crystal & space group & case & method & result \\
\hline
orthorhombic MnAlB & Cmcm, orthorhombic & - & r2SCAN & shear modulus of elasticity 106 GPa; elastic modulus 249 GPa \\
trigonal Ti6Ge2N9 & P-3m1, trigonal & - & r2SCAN & smallest eigenvalue of the plasma frequency tensor 0.11 eV; ratio of the second-largest to the largest principal plasma energy 1; solar absorption efficiency of a flat surface 41 %; light transmittance τv of a layer of thickness 10 nm under daylight illumination 80 %; localized surface plasmon resonance quality factor −ε1/ε2 at 800 nm 4.02; R(800 nm) 86 % \\
orthorhombic Th(CN2)2 & Fddd, orthorhombic & - & r2SCAN+rVV10 & total IR intensity per unit volume between 1800 and 2500 cm⁻¹ 108.62 km/mol per Å³ \\
orthorhombic Be2GeSiN4 & Pmn2_1, orthorhombic & (010) surface & r2SCAN & specific surface energy 1.28 J/m^2 \\